We ran DFT-PBEsol on YHf2N3 [P-3m1] and found that its minimum optical phonon frequency ω_min at the Γ point (imaginary modes negative) is 103.9 1/cm. We ran HISS on Pb₇Se₆Te [C2/m, #12] and found that its average electron effective mass is 0.15 m₀. We ran PET-OMat-S (machine-learned potential) on CdZn2Te3 [Cmc21] and found that its volume is 32 Å³ per atom. When a (010)-oriented surface of cesium metavanadate (CsVO₃) [Pbcm, #57] (slab thickness = 12.1 Å) is calculated with DFT-HSE06, the theoretical minimum direct band gap is 4.571 eV. We ran vdW-DF2 on a Sn_{Fe} center in W₂FeLiO₈ [C2/c, #15] (1 in every 4 substituted) (remark: not the ground state) and found that its total spin magnetic moment of the cell is 14 μ_B and its largest atomic spin magnetic moment is 3.835 μ_B. When the (001) Ni₈Fe₃ surface [C2/m, #12] (slab thickness = 8.6 Å) is calculated with PBEsol+DMFT, the largest long-lived d-shell local moment in the paramagnetic state is 2.704 μ_B and the instantaneous d-shell moment (maximum over sites) is 2.857 μ_B. When a neutral C interstitial in YRu2GeC [Cmcm] (30-atom cell, from the pure elements) is calculated with r2SCAN+D3(BJ)+SOC (remark: doubtful: it includes the strain energy of another functional's geometry), the E_f is 1.5 eV. When a neutral V_{S} center (next to 3 In and 1 Sn) in AuIn₃Sn₂S₈ [R3m, #160] (28-atom simulation cell) is calculated with DFT-PBEsol, the DOS within ~0.4 eV of EF is 0.118 states/eV per atom. When the (100) surface of PdPb2 [I4/mcm] (17.2 Å film) is calculated with DFT-PBEsol, the E_surf is 0.7 J m-2. When a neutral Ir_{Ga} center in GaZn₂Ir₂ [P4/mbm, #127] (relative to the pure elements, supercell of 30 atoms) is calculated with r2SCAN+SOC (remark: doubtful: it includes the strain energy of another functional's geometry), the E_f is 2.1 eV. We ran DFT-PBEsol on Si substituting for C in MgHf2C [R3m] (1 in 7) and found that its substitution energy E_sub is 2.4 eV. When Sn₃Ag₂Se₈ [C2/m, #12] is calculated with PET-MAD-S 1.6 (machine-learned potential), the K0 is 41 GPa. We ran revPBE0 on Al₂Ga₅As₄Sb₃ [P1, #1] and found that its theoretical max. energy gap near EF is 0.854 eV and its theoretical E_LUMO − E_HOMO is 0.854 eV. We ran OFR2 on MoTaSe₄ [Pmma, #51] and found that its DOS within ~0.4 eV of EF is 0.540 states/eV per atom. We ran HSEsol on the (100) GaIn₂P₂As surface [I4̄m2, #119] (slab thickness = 4.1 Å) and found that its EA is 3.6 eV. We ran HISS+SOC on a two-dimensional (2D) nanosheet of AlGaSe₃ [Cmc2₁, #36] (layer number N = 1) and found that its theoretical energy gap is 3.2 eV.